Computed values

Within r²SCAN, tetragonal Ge2NSc2V2 in I4/mmm, no. 139 is found to have a G of 72.8 GPa, a modulus of elasticity of 179 GPa, a ν of 0.23, a density of 5.28 g/cm³, a bulk modulus −V(∂P/∂V) of 111 GPa and a universal anisotropy of 0.22. Within r²SCAN, NiTi austenite is found to have a G of 34.5 GPa, a modulus of elasticity of 97.2 GPa, a ν of 0.41, a density of 6.63 g/cm³, a bulk modulus −V(∂P/∂V) of 175 GPa and a universal anisotropy of 0.77. In experiments on it, the Young's modulus is 83 GPa (austenite, approximate value), the Poisson's ratio is 0.33 (austenite, typical value for wire), the density is 6.45 g/cm³ (austenite, typical value for wire) and the bulk modulus is 140 GPa (B2). In experiments on NiTi (phase not stated), the shear modulus is 27 GPa (parent (austenite) phase). Within r²SCAN, tetragonal MgSn4Sr2Zn3 in P-4m2, no. 115 is found to have a G of 27.9 GPa, a modulus of elasticity of 70.7 GPa, a ν of 0.27, a density of 5.75 g/cm³, a bulk modulus −V(∂P/∂V) of 50.6 GPa and a universal anisotropy of 0.35. Within r²SCAN, Rb5Hg3F12 in P-62m is found to have a G of 11.7 GPa, a modulus of elasticity of 31.3 GPa, a ν of 0.34, a density of 5.31 g/cm³, a bulk modulus −V(∂P/∂V) of 32.7 GPa and a universal anisotropy of 0.19. Cr2Ge3Mn3O12 garnet was studied in r2SCAN+U, where its G equals 67.8 GPa, its modulus of elasticity equals 177 GPa, its ν equals 0.30, its density equals 5.16 g/cm³, its bulk modulus −V(∂P/∂V) equals 151 GPa and its universal anisotropy equals 0.04. In the lab, it shows a density of 5.197 g/cm³ (garnet, X-ray density). Within r²SCAN, AgMn2S4 in Fd-3m is found to have a G of 18.6 GPa, a modulus of elasticity of 51.8 GPa, a ν of 0.39, a density of 4.32 g/cm³, a bulk modulus −V(∂P/∂V) of 78.9 GPa and a universal anisotropy of 2.4. Within r²SCAN, tetragonal Cu2Si4TaTi in P4mm, no. 99 is found to have a G of 113 GPa, a modulus of elasticity of 275 GPa, a ν of 0.22, a density of 7.08 g/cm³, a bulk modulus −V(∂P/∂V) of 161 GPa and a universal anisotropy of 0.31. Within r²SCAN, monoclinic As3Ge2Mg2P in C2, no. 5 is found to have a G of 30.7 GPa, a modulus of elasticity of 79.2 GPa, a ν of 0.29, a density of 3.89 g/cm³, a bulk modulus −V(∂P/∂V) of 62.1 GPa and a universal anisotropy of 0.86. tetragonal Ba2Ga4Pd3Zn in P-4m2, no. 115 was studied in r²SCAN, where its G equals 12.6 GPa, its modulus of elasticity equals 35.6 GPa, its ν equals 0.41, its density equals 7.26 g/cm³, its bulk modulus −V(∂P/∂V) equals 69.1 GPa and its universal anisotropy equals 8.4. Within r²SCAN, tetragonal Ge2TaV2Zr in P4mm, no. 99 is found to have a G of 69.9 GPa, a modulus of elasticity of 184 GPa, a ν of 0.31, a density of 8.98 g/cm³, a bulk modulus −V(∂P/∂V) of 164 GPa and a universal anisotropy of 5.5. tetragonal Ca2Cu4Si3Zn in P-4m2, no. 115 was studied in r²SCAN, where its G equals 45.7 GPa, its modulus of elasticity equals 118 GPa, its ν equals 0.29, its density equals 4.95 g/cm³, its bulk modulus −V(∂P/∂V) equals 94.6 GPa and its universal anisotropy equals 0.58. Within r²SCAN, CuTaS3 in Pnma is found to have a G of 28.0 GPa, a modulus of elasticity of 70.6 GPa, a ν of 0.26, a density of 5.68 g/cm³, a bulk modulus −V(∂P/∂V) of 46.9 GPa and a universal anisotropy of 0.93. Within r²SCAN, trigonal CaGa2LaZn2 in P-3m1, no. 164 is found to have a G of 44.6 GPa, a modulus of elasticity of 106 GPa, a ν of 0.18, a density of 5.58 g/cm³, a bulk modulus −V(∂P/∂V) of 52.4 GPa and a universal anisotropy of 0.73. Within r²SCAN, rhombohedral HfN2Sc in R-3m, no. 166 is found to have a G of 186 GPa, a modulus of elasticity of 444 GPa, a ν of 0.20, a density of 9.10 g/cm³, a bulk modulus −V(∂P/∂V) of 244 GPa and a universal anisotropy of 0.02. cubic Al18Cr2Mg3 in Fd-3m, no. 227 was studied in r²SCAN, where its G equals 59.1 GPa, its modulus of elasticity equals 145 GPa, its ν equals 0.23, its density equals 2.94 g/cm³, its bulk modulus −V(∂P/∂V) equals 88.0 GPa and its universal anisotropy equals 0.06. In experiments on it, the density is 2.86 g/cm³ (X-ray diffraction). Within r²SCAN, tetragonal AlGa4Pd3Sr2 in P-4m2, no. 115 is found to have a G of 22.5 GPa, a modulus of elasticity of 61.8 GPa, a ν of 0.37, a density of 6.60 g/cm³, a bulk modulus −V(∂P/∂V) of 79.3 GPa and a universal anisotropy of 0.93.